Calculated properties

r²SCAN+U shifted to the HSE06 gap gives KBaCrO4 (space group Pnma) a long-wavelength refractive index of 1.86, a high-frequency dielectric constant of 3.47, a real part of the complex refractive index at 589 nm of 1.94, a long-wavelength refractive-index anisotropy of 0.018, a 589 nm birefringence of 0.052 and a direct-transition absorption onset at α = 1 × 10⁴ cm⁻¹ of 2.34 eV.
r²SCAN+rVV10 shifted to the HSE06 gap gives CeKGeSe4 (space group P2_1) a long-wavelength refractive index of 2.26, a high-frequency dielectric constant of 5.09, a real part of the complex refractive index at 589 nm of 2.36, a long-wavelength refractive-index anisotropy of 0.107, a 589 nm birefringence of 0.139 and a direct-transition absorption onset at α = 1 × 10⁴ cm⁻¹ of 2.58 eV.
r²SCAN shifted to the HSE06 gap predicts that SnCdCuO4 (space group Imma) has a long-wavelength refractive index of 2.02, a high-frequency dielectric constant of 4.09, a real part of the complex refractive index at 589 nm of 2.10, a long-wavelength refractive-index anisotropy of 0.085, a 589 nm birefringence of 0.106 and a direct-transition absorption onset at α = 1 × 10⁴ cm⁻¹ of 3.11 eV.
r²SCAN shifted to the HSE06 gap gives Tl2Na2B10O17 (space group C2/c) a long-wavelength refractive index of 1.64, a high-frequency dielectric constant of 2.69, a real part of the complex refractive index at 589 nm of 1.66, a long-wavelength refractive-index anisotropy of 0.060, a 589 nm birefringence of 0.061 and a νd of 48.
r²SCAN shifted to the HSE06 gap + spin-orbit coupling predicts that Bi2SrBa2 (space group P-3m1) has a long-wavelength refractive index of 3.35, a high-frequency dielectric constant of 11.2, a real part of the complex refractive index at 589 nm of 3.46, a long-wavelength refractive-index anisotropy of 0.043, a 589 nm birefringence of 0.028 and a direct-transition absorption onset at α = 1 × 10⁴ cm⁻¹ of 0.72 eV.
r²SCAN+rVV10 shifted to the HSE06 gap gives YLa3Se6 (space group R-3) a long-wavelength refractive index of 2.43, a high-frequency dielectric constant of 5.89, a real part of the complex refractive index at 589 nm of 2.60, a long-wavelength refractive-index anisotropy of 0.044, a 589 nm birefringence of 0.050 and a νd of 11.
r²SCAN+U shifted to the HSE06 gap predicts that PaMn3O6 (space group P1) has a long-wavelength refractive index of 2.21, a high-frequency dielectric constant of 4.88, a real part of the complex refractive index at 589 nm of 2.39, a long-wavelength refractive-index anisotropy of 0.254, a 589 nm birefringence of 0.423 and a direct-transition absorption onset at α = 1 × 10⁴ cm⁻¹ of 2.62 eV.
r²SCAN+rVV10 shifted to the HSE06 gap gives MnK2RbS4 (space group I-42m) a long-wavelength refractive index of 2.14, a high-frequency dielectric constant of 4.56, a real part of the complex refractive index at 589 nm of 2.93, a long-wavelength refractive-index anisotropy of 0.061, a 589 nm birefringence of 0.593 and a direct-transition absorption onset at α = 1 × 10⁴ cm⁻¹ of 2.08 eV.
r²SCAN+U shifted to the HSE06 gap gives MnZnAs2O7 (space group P2_1/c) a long-wavelength refractive index of 1.82, a high-frequency dielectric constant of 3.31, a real part of the complex refractive index at 589 nm of 1.85, a long-wavelength refractive-index anisotropy of 0.026, a 589 nm birefringence of 0.026 and a νd of 38.
r²SCAN shifted to the HSE06 gap predicts that Li3HTe (space group Pm-3m) has a long-wavelength refractive index of 2.39, a high-frequency dielectric constant of 5.69, a real part of the complex refractive index at 589 nm of 2.53, a νd of 13, a direct-transition absorption onset at α = 1 × 10⁴ cm⁻¹ of 4.54 eV and a calculated energy difference ΔE (absorption onset minus band gap) of 0.92 eV.
r²SCAN shifted to the HSE06 gap gives OsTiSrO6 (space group C2) a long-wavelength refractive index of 2.23, a high-frequency dielectric constant of 4.98, a real part of the complex refractive index at 589 nm of 2.25, a long-wavelength refractive-index anisotropy of 0.244, a 589 nm birefringence of 0.293 and a direct-transition absorption onset at α = 1 × 10⁴ cm⁻¹ of 1.82 eV.
r²SCAN+U shifted to the HSE06 gap gives UCaLi2F8 (space group I-4) a long-wavelength refractive index of 1.51, a high-frequency dielectric constant of 2.28, a real part of the complex refractive index at 589 nm of 1.52, a long-wavelength refractive-index anisotropy of 0.026, a 589 nm birefringence of 0.028 and a νd of 76.
r²SCAN shifted to the HSE06 gap predicts that SnMg4S6 (space group Cc) has a long-wavelength refractive index of 2.14, a high-frequency dielectric constant of 4.59, a real part of the complex refractive index at 589 nm of 2.23, a long-wavelength refractive-index anisotropy of 0.092, a 589 nm birefringence of 0.111 and a νd of 18.
r²SCAN shifted to the HSE06 gap predicts that Sn2RuNiNb2 (space group I-42d) has a long-wavelength refractive index of 4.80, a high-frequency dielectric constant of 23.0, a real part of the complex refractive index at 589 nm of 5.37, a long-wavelength refractive-index anisotropy of 0.006, a 589 nm birefringence of 0.191 and a direct-transition absorption onset at α = 1 × 10⁴ cm⁻¹ of 1.10 eV.
r²SCAN+rVV10 shifted to the HSE06 gap predicts that C4H15NO12Si5 (space group P21) has a long-wavelength refractive index of 1.53, a high-frequency dielectric constant of 2.33, a real part of the complex refractive index at 589 nm of 1.53, a long-wavelength refractive-index anisotropy of 0.006, a 589 nm birefringence of 0.006 and a νd of 86.
r²SCAN shifted to the HSE06 gap predicts that Pu2AgKS4 (space group Cmcm) has a long-wavelength refractive index of 2.47, a high-frequency dielectric constant of 6.11, a real part of the complex refractive index at 589 nm of 2.46, a long-wavelength refractive-index anisotropy of 0.141, a 589 nm birefringence of 0.361 and a direct-transition absorption onset at α = 1 × 10⁴ cm⁻¹ of 1.78 eV.